Simulation summary

HfZrO4 (Pc), Au on Hf's site, an ordered alloy, in its lowest form at each charge by r2SCAN (remark: not checked against measurements) -> lowest eigenvalue of the elastic dipole tensor in charge state -1, with the Fermi level at the VBM (positive for lattice expansion) -7.6 eV, median eigenvalue of Pij for q = -1 and EF = Ev (positive = lattice expansion) 1.3 eV, elastic dipole tensor, max. principal value (q = -1, EF at VBM, > 0 for expansion) 10.1 eV